- Zr2Ti5C3N4 (space group R3m), +1.2% (0001) biaxial strain: DFT (PBEsol) volume 10.5 Å³ per atom
- Cs4NaLiB2P4 (space group Cm): HSE06 hybrid DFT onset of strong absorption (10 per μm) 2.758 eV, reflectance at 589 nm 18.70 %, refractive index at 589 nm 2.524, extinction coefficient at 589 nm 0.000, refractive index at 193 nm 1.555, extinction coefficient at 193 nm 0.873
- Ni2CuGa (space group P4/mmm): DFT-LDA (remark: doubtful) mean Fermi velocity 4.119 10⁵ m/s
- tetragonal Sr3Ru2O7, shear strain of +1.8% between the [110] and [001] directions: HSE06 hybrid DFT density of states within about 0.4 eV of the Fermi level 0.170 states/eV per atom, spin polarisation near the Fermi level -96.72 %, largest spin moment on one atom 1.254 μB, energy relative to the unstrained cell 0.924 meV/atom, shear stress 1.258 GPa
- Ag2Co5Cu (space group Cmmm): EAM (force field) bulk modulus 150 GPa
- InB3N2As2 (space group Pmm2): HSEsol computed smallest direct gap 0.572 eV
- Ni8AgAl3 (space group P-6m2): DFT (PBEsol) volume 11.7 Å³ per atom
- α-ThSi2-type LaSi2 (space group I41/amd): r2SCAN meta-GGA volume 21.8 Å³ per atom
- Co2Cu7 (space group P-31m): mBEEF density of states within about 0.2 eV of the Fermi level 0.513 states/eV per atom, spin polarisation near the Fermi level -42.69 %, largest spin moment on one atom 1.763 μB
- Ti6CSe2 (space group C2/m), -1.2% (001) biaxial strain: r2SCAN meta-GGA density of states within about 0.2 eV of the Fermi level 0.631 states/eV per atom, energy relative to the unstrained cell 3.122 meV/atom, mean in-plane stress, positive in tension -2.882 GPa
- Sn3SeTe2 (space group I4/mmm), uniaxial [001] strain of +1%: PET-MAD-S 1.6 (machine-learned potential) energy relative to the unstrained cell 0.973 meV/atom, uniaxial stress, positive in tension 0.984 GPa
- C14H14I2N2OZn (space group P-1): DFT-LDA (remark: doubtful: it includes the strain energy of another functional's geometry) energy of formation -0.17 eV per atom
- D019 Ti3In, -0.5% (0001) biaxial strain: r2SCAN meta-GGA volume 17.9 Å³ per atom
- Hf2NbAl (space group Cmcm), -1% uniaxial strain along [001]: MACE-MPA-0 (machine-learned potential) volume 19.0 Å³ per atom
- Ta2IrAl3 (space group P6_3/mmc): MACE-MPA-0 (machine-learned potential) bulk modulus 192 GPa
- Hf2ZnAl (space group Amm2): DFT (PBEsol) bulk modulus 121 GPa